When the (100) surface of SmN in Fm-3m is calculated with r2SCAN+rVV10 (remark: 4f levels left out), the ionization potential is 3.25 eV.
When PrFe4B4 in P42/n is calculated with PBE, the heat of formation is -0.42 eV/atom.